formula & space group & case & method & remark & work function φ [eV] \\
\hline
TiTe4 & - & film, in (110) orientation,, ~14 Å thick, outermost Te replaced by S & LDA & - & 4.92 \\
(110) TaNbCrFe surface & P4mm, #99 & 8.6 Å slab & r²SCAN & - & 4.60 \\
(101) Zr4NbGa3 surface & I4/mcm, #140 & 9.4 Å slab & r²SCAN & - & 3.68 \\
Pd6CuAl2 & Fmmm & (001) surface, 18.2 Å film & r2SCAN+D3(BJ) & - & 4.81 \\
La6In2Sb & - & (10-10) film, about 8 Å thick (on the ordered crystal's own axes) & AM05 & - & 2.37 \\
(11-20) BaSrIrGa surface & R3m, #160 & 4.3 Å slab & HSE06 & - & 2.46 \\
Zr2TaSe5Te & Cm, #8 & 2D sheet, layer number N = 1 & optPBE-vdW & doubtful & 5.10 \\
(110) MnCo4Pd surface & P2/m, #10 & 8.9 Å slab & HSE06 & - & 4.27 \\